DFT results

Crystal & Symmetry & expt. & Theory & Remark & Bulk modulus B [GPa] \\
\hline
NbSi7C8 & R3m & - & SevenNet-l3i5 (machine-learned potential) & - & 197 \\
Al4NbTi & Amm2 & - & PET-OMAD-S (machine-learned potential) & - & 109 \\
löllingite-type ruthenium diarsenide & - & - & WC & - & 167 \\
Ta2LuAlO8 & P2 & - & MACE-MPA-0 (machine-learned potential) & - & 182 \\
Zn5CdSTe5 & P3m1 & - & PBEsol & - & 50 \\
GaAl2As3 & Imm2 & - & GFN1-xTB (tight binding) & - & 63 \\
HfAlN & P31m & - & MACE-MPA-0 (machine-learned potential) & - & 172 \\
ErMn2AlAs & I4mm & - & SevenNet-0 (machine-learned potential) & - & 87 \\
Mg3ZnSe4 & P4/mmm & - & optB88-vdW & - & 62 \\
GaAlIn3Sb5 & Cm & - & MACE-MPA-0 (machine-learned potential) & - & 44 \\
HfZn2GeO6 & R3 & - & SevenNet-l3i5 (machine-learned potential) & - & 190 \\
fcc titanium & - & Ti (hcp, P63/mmc): bulk modulus = 108 GPa & SCAN & - & 107 \\
AlGaInSb3 & P3m1 & - & PBEsol & - & 48 \\
WHfSiGe & Pmmm & - & MACE-MPA-0 (machine-learned potential) & - & 183 \\
BiPbAg2I & P3m1 & - & rev-vdW-DF2 & - & 32 \\
SnGe3Se4 & Cm & - & PET-OMAD-S (machine-learned potential) & - & 46 \\
face-centered cubic gold & - & bulk modulus = 169 GPa (polycrystal, hard-drawn) & PBE & - & 140 \\
Bi3TiHfCu & Pmm2 & - & PET-OMat-S (machine-learned potential) & - & 73 \\
AlGaSc2S5O & Cm & - & PBEsol & - & 84 \\
AlMo3C2 & P63/mmc & - & PET-OMat-S (machine-learned potential) & - & 210 \\
Cd4SSeTe2 & R3m & - & PET-OMat-S+D3(BJ) (machine-learned potential) & - & 45 \\
CuAuSb2 & P-3m1 & - & revPBE+D3(BJ) & - & 103 \\
HfNF & F-43m & - & PBE+U & - & 240 \\
TaLi2SbO6 & P4/m & - & PET-OMat-S (machine-learned potential) & - & 151 \\
Ni3Pd2PtCo2 & Pmm2 & - & EAM (force field) & - & 183 \\
PtMoTe4 & P-6m2 & - & rVV10 & - & 37 \\
CuNbO3 & R-3 & - & SevenNet-0 (machine-learned potential) & - & 59 \\
SnTl2Te3 & C2/m & - & LDA & - & 28 \\
Al3GaIn2P6 & Cm & - & GFN1-xTB (tight binding) & - & 70 \\
HfEuO2S & P4/mmm & - & MACE-MPA-0 (machine-learned potential) & - & 100 \\
marcasite-type ruthenium diantimonide & - & - & PET-MAD-S 1.6+D3(BJ) (machine-learned potential) & - & 120 \\
Mo3Cu & R-3m & - & EAM (force field) & doubtful: it relaxed to a cell whose proportions differ from the given one's by over 8% & 119 \\